chalcopyrite lithium gallium telluride (I-42d) / PBE0 / theoretical direct gap E_g^dir: 3.22 eV; vs experiment: band gap = 2.31 eV (chalcopyrite)
La2ZrS5 (Pnma), on the r2SCAN structure / an optimally tuned hybrid with spin-orbit coupling / theoretical direct gap E_g^dir: 2.02 eV